Computed values

Crystal, Symmetry, System, Theory, Remark, Result
rhombohedral Pt23Ti3Mg2, R-3m, "(0001)-oriented surface, slab: large", RPBE, -, ΔE_H (RPBE) -0.28 eV; DFT-RPBE OH adsorption energy 1.15 eV; energy of adsorption of H minus that of OH using the Hammer–Hansen–Nørskov revised PBE (RPBE) functional -1.43 eV
tetragonal InAuCuTi, I-4m2, (112)-oriented surface, RPBE, -, ΔE_H (RPBE) -0.25 eV
hexagonal Zr2CN, P6_3/mmc, -, RPBE, −1.26 eV on another face, ΔE_H (RPBE) -0.65 eV
monoclinic Ti7Co2Mg5N14, C2/m, "(100)-oriented surface, slab: large", RPBE, -, ΔE_H (RPBE) -0.94 eV; DFT-RPBE OH adsorption energy -0.16 eV; energy of adsorption of H minus that of OH using the Hammer–Hansen–Nørskov revised PBE (RPBE) functional -0.78 eV
tetragonal Ni2TmSi2, I4/mmm, (001)-oriented surface, RPBE, -, ΔE_H (RPBE) -0.16 eV; ΔE_S (RPBE) -2.80 eV; DFT-RPBE ΔΔE_ads(H − S) 2.64 eV
monoclinic In2K4O5, P2_1/c, (100)-oriented surface, RPBE, relaxed again to a b axis 8% longer than its try's, ΔE_H (RPBE) -0.57 eV
Ca2SnO4, Pbam, (111) surface, RPBE, -, ΔE_H (RPBE) -0.04 eV
hexagonal Sn3Ni5Li, P6_322, (10-10)-oriented surface, RPBE, -, ΔE_H (RPBE) -0.39 eV; DFT-RPBE OH adsorption energy -0.21 eV; energy of adsorption of H minus that of OH using the Hammer–Hansen–Nørskov revised PBE (RPBE) functional -0.17 eV
cubic Ta3TiC4, Pm-3m, (100)-oriented surface, RPBE, -, ΔE_H (RPBE) 0.23 eV
orthorhombic Sn3Cu5PtLi3, Cmc2_1, slab: large, RPBE, -, ΔE_H (RPBE) -0.35 eV; ΔE_S (RPBE) -1.49 eV; DFT-RPBE ΔΔE_ads(H − S) 1.14 eV
monoclinic Sn2Ni2CoS2, C2/m, (001)-oriented surface, RPBE, -, ΔE_H (RPBE) 0.11 eV; DFT-RPBE CO adsorption energy -0.68 eV; energy of adsorption of H minus that of CO using the Hammer–Hansen–Nørskov revised PBE (RPBE) functional 0.79 eV
rhombohedral Bi4CuNiMg2Y2, R3m, -, RPBE, relaxed again to a volume 12% larger than its try's, ΔE_H (RPBE) -0.29 eV
trigonal Pb4Pt3Pd, P-3m1, "(11-20)-oriented surface, slab: large", RPBE, -, ΔE_H (RPBE) -0.28 eV; ΔE_S (RPBE) -0.48 eV; DFT-RPBE ΔΔE_ads(H − S) 0.20 eV
tetragonal ZnPt2Mg, I4/mmm, (112)-oriented surface, RPBE, -, ΔE_H (RPBE) -0.44 eV; DFT-RPBE OH adsorption energy -0.15 eV; energy of adsorption of H minus that of OH using the Hammer–Hansen–Nørskov revised PBE (RPBE) functional -0.28 eV
trigonal Au11PdZr33C30, P31m, (0001)-oriented surface, RPBE, -, ΔE_H (RPBE) 0.10 eV; DFT-RPBE OH adsorption energy 0.67 eV; energy of adsorption of H minus that of OH using the Hammer–Hansen–Nørskov revised PBE (RPBE) functional -0.56 eV
tetragonal AuPdCa2, P4/mmm, (102)-oriented surface, RPBE, relaxed again to a volume 8% larger than its try's, ΔE_H (RPBE) -0.27 eV; DFT-RPBE CO adsorption energy -0.60 eV; energy of adsorption of H minus that of CO using the Hammer–Hansen–Nørskov revised PBE (RPBE) functional 0.33 eV
tetragonal Al6ZnCu2Ti3, P4/mmm, (113)-oriented surface, RPBE, -, ΔE_H (RPBE) -0.47 eV
arsenopyrite-type RuSbTe, P21/c, (100) surface, RPBE, -, ΔE_H (RPBE) -0.25 eV
NiPdGe, P4/nmm, (001) surface, RPBE, -, ΔE_H (RPBE) 0.53 eV; ΔE_S (RPBE) 0.09 eV; DFT-RPBE ΔΔE_ads(H − S) 0.45 eV
CuAl2-type Sn2Fe, -, "(101)-oriented surface, slab: large", RPBE, -, ΔE_H (RPBE) 0.12 eV; DFT-RPBE CO adsorption energy -1.36 eV; energy of adsorption of H minus that of CO using the Hammer–Hansen–Nørskov revised PBE (RPBE) functional 1.48 eV
monoclinic Ga9Ge2BiAs6, C2, (100)-oriented surface, RPBE, -, ΔE_H (RPBE) 0.04 eV; DFT-RPBE OH adsorption energy 0.08 eV; energy of adsorption of H minus that of OH using the Hammer–Hansen–Nørskov revised PBE (RPBE) functional -0.04 eV
triclinic Mg2FeRuP4O14, P-1, (110)-oriented surface, RPBE, relaxed again to a volume 9% larger than its try's, ΔE_H (RPBE) -0.35 eV
trigonal V4Ta2O9, P-3c1, (01-12)-oriented surface, RPBE, -, ΔE_H (RPBE) -0.51 eV
RhIrP, P42/mmc, (001) surface, RPBE, -, ΔE_H (RPBE) -0.46 eV; ΔE_S (RPBE) -1.94 eV; DFT-RPBE ΔΔE_ads(H − S) 1.48 eV